DFT results

With ωB97X-D3(BJ), we obtain for gaseous SiH4⁺ (doublet, rearranged, cation of: silane) a net Hirshfeld charge on the Si atom of 0.67 e, a least positive Hirshfeld charge at a single H center of 0.03 e, a most positive H net atomic charge by Hirshfeld partitioning of 0.14 e, a Hirshfeld atomic spin population of silicon of 0.80, a min. Hirshfeld spin on one H atom of 0.03 and a highest hydrogen atomic spin population (Hirshfeld) of 0.06.
With ωB97X-D3(BJ), we obtain for gaseous SiBr2I2⁻ (doublet, anion of: dibromodiiodosilane) a net Hirshfeld charge on the Si atom of 0.09 e, a Hirshfeld atomic charge of each Br of -0.22 e, a Hirshfeld atomic charge of each I of -0.33 e, a Hirshfeld atomic spin population of silicon of 0.34, a Hirshfeld spin population on each Br atom of 0.05 and a Hirshfeld spin population on each I atom of 0.28.
Calculations on gaseous SiF(OH)⁺ (doublet, cation of: fluoro(hydroxo)silicon) with ωB97X-D3(BJ) yield a net Hirshfeld charge on the Si atom of 0.99 e, a net Hirshfeld charge on the F atom of -0.07 e, a total Hirshfeld charge on the hydroxido ligand of 0.09 e, a Hirshfeld atomic spin population of silicon of 0.77, a Hirshfeld atomic spin population of fluorine of 0.09 and a sum of Hirshfeld spin populations on O and H of the hydroxo ligand of 0.14.
With ωB97X-D3(BJ), we obtain for gaseous SiH2(SMe) (name: dihydrido(methanethiolato)silicon) a net Hirshfeld charge on the Si atom of 0.18 e, a Hirshfeld charge on each terminal H atom bonded to the central Si of -0.06 e, a Hirshfeld charge on the methanethiolato ligand of -0.04 e, a Hirshfeld atomic spin population of silicon of 0.72, a Hirshfeld atomic spin population of each lone hydrogen atom on the central silicon of 0.04 and a Hirshfeld spin population on the methanethiolato ligand of 0.17.
With ωB97X-D3(BJ), we obtain for gaseous SiEt3 (name: triethylsilicon) a net Hirshfeld charge on the Si atom of 0.26 e, a q_Hirshfeld per Et ligand of -0.09 e, a Hirshfeld atomic spin population of silicon of 0.74 and a Hirshfeld spin population on each ethyl ligand of 0.08.
With ωB97X-D3(BJ), we obtain for gaseous SiH3(OPh) (name: (phenoxy)silane) a net Hirshfeld charge on the Si atom of 0.39 e, a Hirshfeld charge on each terminal H atom bonded to the central Si of -0.08 e and a Hirshfeld charge on the phenoxo ligand of -0.17 e.
With ωB97X-D3(BJ), we obtain for gaseous SiEt2Cl2 (name: dichlorodiethylsilane) a net Hirshfeld charge on the Si atom of 0.37 e, a q_Hirshfeld per Et ligand of -0.05 e and a Hirshfeld atomic charge of each Cl of -0.14 e.
Calculations on gaseous SiMe3(iPr) (name: isopropyltrimethylsilane) with ωB97X-D3(BJ) yield a net Hirshfeld charge on the Si atom of 0.38 e, a Hirshfeld charge q(CH3) of each methyl ligand of -0.10 e and a Hirshfeld (stockholder) charge of the propan-2-yl group of -0.08 e.